Calculated properties

According to r2SCAN+rVV10, AgSbCl6 (space group C2/m) has a hole mass (along [101]) of 0.63 m_e, a hole mass (along b) of 3.7 m_e and a hole mass (at 2° from [10−1]) of 22 m_e.

According to DFT-HSE06, C17H10BrNO3 (space group P-1) has a computed band gap of 3.1 eV.

At the DFT-r2SCAN level, ScAl(BO3)2 (space group R-3) shows a gap slope with pressure of 23.5 meV/GPa, a computed gap slope with log volume of -4.55 eV, a computed least direct gap slope with log volume of -5.75 eV and a hydrostatic bulk modulus of 194 GPa.

At the DFT-r2SCAN level, LiCu2AsS4 (space group I-42m) shows an electron density of states mass of 2.2 m_e, an effective density of conduction states at 300 K of 8e+19 per cm³, a distance to the next conduction band of 1.19 eV, a hole mass of 0.89 m_e, a hole density of states mass of 1.7 m_e and an effective density of valence states at 300 K of 5.8e+19 per cm³.